Calculated properties

Formula & Space group & System & Theory & Remark & Result \\
\hline
SiO₂(101) (α-cristobalite, OSiMe3: 2.4 nm⁻², OH: 2.4 nm⁻²) & - & O atom (in CH2O2; bonded to C, and to Si of the surface; accepting an H bond from O) of reacted HCOOH (turned into C2H5O2 (with CH3 from the slab, on Si)), adsorbate coverage of 0.61 per nm² & r2SCAN+rVV10 & one of several forms of this termination; other products may be lower & d(O–C) 1.44 Å; O–Si bond length to the surface 1.66 Å; H···A distance as acceptor A in O–H···A 1.76 Å; height along the surface normal, measured from the adsorbate-free slab's topmost heavy atom -1.7 Å \\
InGaZnO4 & P2/m & Ir on Ga's site, with its cations ordered, net spin 0 μB at charge +2 and 1 μB at charge +1 & r2SCAN & - & ΔQ (+2/+1) 2.91 amu^½ Å; largest shift in atomic position between the relaxed +2 and +1 charge states 0.18 Å \\
rutile TiO₂ with 1 Ti replaced by Sn in a supercell of 16 formula units & - & stress-free, space group Fmmm, the ideal rutile cell's axes a ≤ b & r2SCAN+rVV10 & this method missed its lab check; functionals disagree on whether it's polar; undoped rutile TiO2 comes out much too soft & frequency of the soft mode polarized along a 35 1/cm; soft phonon frequency for polarization along b 35 1/cm; soft-mode frequency ω_s in the c direction 60 1/cm; relative weight of the soft mode in the phonon part of the permittivity (E ∥ a) 0.48; soft-mode fraction of the ionic dielectric constant along b 0.48; c-axis soft-mode contribution normalized to the c-axis ionic dielectric constant 0.43 \\
the reaction Rh(cyclo[CCHCHCHCH])(CO)2* → Rh(CO)2* + cyclo[CCHCHCHCH]* on Si-terminated MnP-type RhSi(011) (axes b < a < c) & - & - & optB88-vdW//rev-vdW-DF2 & this method puts whole depositions too far uphill & reaction energy at infinite separation of the adsorbed species -0.35 eV \\
wurtzite GaN & P63mc & Ca on Ga's site next to a vacancy of Ga, in the lowest form on its migration path & PBEsol & the pair may not be bound; a rival form or path lies close; not checked against measurements & defect relaxation volume in charge state -4 at E_F = E_VBM 15.6 Å3; relaxation volume for q = -4, E_F at the CBM -6.8 Å3 \\
SiClF₃ adsorbate on PtSi(011) with Si termination, indexed with axes b < a < c & - & - & optB88-vdW//rev-vdW-DF2 & the same calculation in rev-vdW-DF2 missed its lab check on binding energies & G_ads (harmonic), 10 Pa, 200 °C 0.80 eV; G_ads (harmonic), 10 Pa, 300 °C 1.02 eV; G_ads (harmonic), 10 Pa, 400 °C 1.24 eV \\
outward diffusion of B at the ferromagnetic Co(0001) surface & - & 2.1 B atoms/nm², from its most stable site 2.15 to 4.3 Å deep to that up to 2.15 Å deep & r2SCAN+rVV10 + harmonic transition-state theory on rescaled rev-vdW-DF2 geometries and vibrations & not checked against measurements; a lower route may have been missed & log10 of the rate coefficient in 1/s at 200 °C -6.4; log10 of the rate coefficient in 1/s at 300 °C -3.0; log10 of the rate coefficient in 1/s at 400 °C -0.6 \\
elementary step CH₃NCCH₂* + O* → CH₂CNCH₂* + OH* on Cu(111) & - & - & harmonic transition-state theory on rev-vdW-DF2 & this method missed its lab check on barriers & log10 of the forward rate coefficient in s⁻¹ per surface site at 200 °C, for unit coverages of the reactants 6.9; log10 of the forward rate coefficient in s⁻¹ per surface site at 300 °C, for unit coverages of the reactants 7.8; log10 of the forward rate coefficient in s⁻¹ per surface site at 400 °C, for unit coverages of the reactants 8.5; log10 of the reverse rate constant in s⁻¹ at 300 °C, per site at unit coverages 5.3 \\
gaseous Ni(dmap)2⁻ & - & anion of: bis(1-dimethylamino-2-propoxo)nickel & ωB97M-V//ωB97X-D3(BJ) & - & ground-state 2S + 1 value 2 \\
cubic MgO & Fm3̄m, no. 225 & Ni–vacancy pair moving on the Mg sublattice, path: the lowest for long-range travel, charge -2 & HSE06 & a rival form or path lies close; the supercell may bias an open shell's anisotropy; not checked against measurements & lowest eigenvalue of the saddle-point elastic dipole tensor relative to the orientation-averaged ground state (positive for lattice expansion) 1.0 eV; ΔP_2 (ΔP_1 ≤ ΔP_2 ≤ ΔP_3), principal values of the saddle-point elastic dipole minus the orientation-averaged ground-state dipole, positive = expansive 1.4 eV; ΔP_max, largest principal elastic dipole of the transition state after subtracting the orientation-averaged ground-state dipole (positive for dilatation of the crystal) 14.4 eV \\
gaseous InCl2(OCH2CF3)⁺ & - & doublet, cation of: dichloro(2,2,2-trifluoroethoxo)indium & ωB97X-D3(BJ) & - & zero-point energy correction 1.288 eV \\
a-In–Ga–Zn–O with cation ratio In:Ga:Zn = 2:1:1 & - & Ga atom (bonded to 4 O at 1.80 to 1.91 Å), defect-free quenched configuration #3 & r2SCAN with semicore states & such values missed their lab check; a learned potential made the glass & ⁷¹Ga QCC (C_Q) 23.6 MHz \\
diamond cubic Si & Fd3̄m, no. 227 & substitutional In impurity paired with a substitutional Zn impurity (InSi–ZnSi), charge 0, spin 1/2, about Cs symmetry, nucleus: Si with 1 Zn at 2.32 Å and 3 Si at 2.33 to 2.36 Å, 4.07 Å from the atom with the most spin & r2SCAN on HSE06 geometries & the cell is far too small for this state; rough, as it's sensitive to the k-mesh; the isotropic part lacks core polarization & isotropic hyperfine constant a(²⁹Si) 7.42 MHz; A_dip(²⁹Si) (A∥ = A_iso + 2A_dip) -1.18 MHz \\
pair of neutral F and Mg atoms in vacuum & - & state: lowest found, energy reference: free atoms & scalar-relativistic Hartree-Fock & not checked against measurements & V(r = 0.9 Å) 47.82 eV; V(r = 1 Å) 27.82 eV; V(r = 1.1 Å) 14.43 eV; V(r = 1.2 Å) 6.386 eV; V(r = 1.3 Å) 1.660 eV; V(r = 1.4 Å) -1.036 eV \\
rutile TiO2 & - & (100) film strained 50% of the way to the lattice of IrO2, space group P42nm, the ideal rutile cell's axes, single domain at 0 K and fixed strain & LDA & the same calculation in r2SCAN+rVV10 missed its lab check; functionals give different space groups; the cell is polar, so this may be a frozen ferroelectric's response; undoped rutile TiO2 comes out much too soft & isotropic average of the static dielectric tensor 173; out-of-plane static κ 165; total (electronic + ionic) dielectric constant along a 165; static dielectric tensor component ε_bb 161; static k value in the c direction 192 \\
bond-breaking step that turns adsorbed Hf(NH₃) into adsorbed Hf(NH₂) plus hydrogen adatom on Hf/N-terminated HfN(100) & - & - & harmonic transition-state theory on rev-vdW-DF2 & this method missed its lab check on barriers; the program warned about an electronic state; the barrier may be too low, as DFT didn't follow the whole path & log10 of the forward rate constant in s⁻¹ at 200 °C 10.4; log10 of the forward rate constant in s⁻¹ at 300 °C 10.7; log10 of the forward rate constant in s⁻¹ at 400 °C 11.0; log10 of the reverse rate constant in s⁻¹ at 300 °C, per site at unit coverages -1.8 \\
antipolar orthorhombic (Pbca) HfO2 with Cd on 9.38% of the cation sites and compensating vacancies on 4.69% of the O sites & - & stress-free, one quasi-random Hf29Cd3O61 cell & r2SCAN+rVV10 & not checked against measurements & energy difference from the polar Pca2_1 phase, E − E(Pca2_1) -12.6 meV per formula unit \\
amorphous Ga-Zn mixed oxide with a molar Ga-to-Zn ratio of 5:1 & - & Zn atom (bonded to 4 O; 2.92 Å from the defect) at an O vacancy holding two H (charge +2; as one H on metal and a hydroxyl; the missing O was bonded to 2 Ga and 2 Zn; nearest metals Ga at 1.8 Å, Zn at 2.2 Å, Ga at 2.3 Å, Zn at 2.5 Å and Ga at 3.2 Å) & r2SCAN & not checked against measurements; a learned potential made the glass; without the cell's charged background, about 0.2 eV higher per unit of positive charge; with the core hole its sign may differ & ΔE_B(Zn 1s, initial state) with respect to the pristine-film Zn average -0.32 eV; defect-induced initial-state shift in the Zn 1s binding energy of the same atom 0.16 eV \\
gaseous CH3CF2 & - & name: 1,1-difluoroethyl radical & ωB97X-D3(BJ) & - & per-atom F Hirshfeld charge -0.08 e; Hirshfeld charge on the C atom not bonded to H 0.10 e; Hirshfeld fragment charge q(CH₃) 0.07 e; Hirshfeld spin density on each fluorine atom 0.11; spin population (Hirshfeld) on the C atom with no C–H bond 0.67; Hirshfeld N_α − N_β for the CH₃ group 0.12 \\
dissociative electron capture by gaseous CoHCl to give CoCl⁻ and atomic hydrogen & - & - & B2GP-PLYP-D3(BJ)//ωB97X-D3(BJ) & not checked against measurements & thermodynamic threshold (T = 0 K) 1.36 eV \\
gas-phase dissociative electron attachment e⁻ + Mo(NtBu)2Cl2 → Mo(NtBu)Cl2 + NtBu⁻ & - & - & ωB97M-V//ωB97X-D3(BJ) & not checked against measurements; the double hybrid and the other functionals disagree & thermodynamic threshold (T = 0 K) 3.90 eV \\
reaction WOBr₃(g) → WOBr₂(g) + Br(g) & - & - & PBE0-D3(BJ)//ωB97X-D3(BJ) & not checked against measurements; a ground state's spin is unsure & bond dissociation energy at 0 K 3.21 eV \\
amorphous Al₂O₃ surface with an OH density of 7.2 nm⁻² & - & reaction [C5H7O2]* + Mo(CO)6 → [C5H7O2]Mo(CO)5* + CO at a full inhibitor layer of acetylacetone (enol) (bound by Hacac + OH* → C5H7O2* + H2O; 3.6 per nm²), at a gas pressure of 10 Pa, in a 1.11 nm² simulation cell & transition-state theory on r2SCAN+rVV10 & not checked against measurements; one patch of a glass that a learned potential made; the slab has a lower form; with estimated vibrations & E_a(from adsorbed state, 250 °C) in the Arrhenius rate law 1.25 eV; log10 of the frequency factor for reaction of the adsorbed molecule in s⁻¹ at 250 °C 12.9; base-10 logarithm of the unimolecular rate constant from the adsorbed state in s⁻¹ at 250 °C 0.9; decadic logarithm of the reverse reaction rate constant, k in s⁻¹, at 250 °C 9.2; log10 of the reaction probability per surface collision at 250 °C -12.0 \\
gas-phase reaction WCl5(NCMe) → WCl5 + MeCN & - & NCMe: acetonitrile & r2SCAN-D4//PBE0-D3(BJ) & this method missed its lab check; spin-orbit coupling is treated only roughly & bond-breaking enthalpy at 298 K 78.0 kJ/mol \\
the reaction Ir(cod)(Cp)* + H* → Ir(cod)* + CpH* on Ir(111) & - & cod: 1,5-cyclooctadiene & r2SCAN+rVV10//rev-vdW-DF2 & this method puts whole depositions too far uphill & reaction energy at infinite separation of the adsorbed species -2.71 eV \\
freestanding (101)-oriented HfO₂ thin film 5 cation layers thick, cut from the ferroelectric orthorhombic Pca2_1 phase & - & without surface passivation, polar axis along [001] & LDA on r2SCAN+rVV10 geometries & not checked against measurements & parent-crystal ΔE vs. bulk monoclinic (P21/c) 48.6 meV per cation \\
Mo(cyclo-CCHCHCHCHCH)* → Mo* + cyclo-CCHCHCHCHCH* on Mo(110) & - & - & r2SCAN+rVV10//rev-vdW-DF2 & the same calculation in rev-vdW-DF2 missed its lab check & barrier height from the adsorbed reactant to the transition state 0.64 eV \\
the reaction Ru(EtCp)* → Ru(cyclo[C(CHCH3)CHCHCHCH])* + H* on Ru(10-11) & - & - & rev-vdW-DF2 & this method puts whole depositions too far uphill & reaction energy at infinite separation of the adsorbed species -0.47 eV \\
the gas-phase reaction LaH3 → LaH2 + H & - & - & a collision-limit estimate on CCSD(T)//PBE0-D3(BJ) & not checked against measurements & upper-bound log10 k(p→∞) at 200 °C, with k in s⁻¹ -15.6; upper-bound log10 k(p→∞) at 300 °C, with k in s⁻¹ -10.1; upper-bound log10 k(p→∞) at 400 °C, with k in s⁻¹ -6.1 \\
gaseous IrCp(CO)(py) & - & name: carbonyl(cyclopentadienyl)(pyridine)iridium & ωB97X-D3(BJ) & - & zero-point energy correction 5.046 eV \\
(111) γ-surface point halfway along 1/6[112̄] in a random fcc Au₀.₇₅Pd₀.₂₅ alloy & - & before any segregation & r2SCAN & not checked against measurements & generalized stacking fault energy 125 mJ/m² \\
the gas-phase dissociative ionization e⁻ + Si(O)HMe → SiHMe + O⁺ + 2 e⁻ & - & - & CCSD(T)//ωB97X-D3(BJ) & not checked against measurements & thermodynamic threshold (T = 0 K) 19.93 eV \\